PET-OMAD-S (machine-learned potential) run on tetragonal Al4 In1 N5 in I-4 finished: elastic stiffness c44 = 139.5 GPa, ν_VRH = 0.278, estimated Vickers hardness (empirical correlation) = 14.33 GPa, longitudinal sound speed in the polycrystalline material = 8.483 km/s, transverse wave speed cT in a polycrystalline solid = 4.704 km/s, Debye temperature from elastic constants = 694.4 K